Simulation summary

When Hf-site Mo (MoHf) in monoclinic HfO2 (spin magnetic moments of 1 and 0 μB in charge states -3 and -4, respectively, metastable in charge state -3) is calculated with HSE06 (remark: one charge is never the lowest (negative U); such energies were too low in their lab check), the E_abs for electron photoemission to the conduction band from q = -4 (vertical) is 1.07 eV.
We ran r2SCAN on Zr-site Os (OsZr) in baddeleyite (ZrO2) (spin magnetic moments of 1 and 0 μB in charge states -3 and -4, respectively, metastable in charge state -3) (remark: one charge is never the lowest (negative U); such energies were too low in their lab check) and found that its E_abs for electron photoemission to the conduction band from q = -4 (vertical) is 1.63 eV.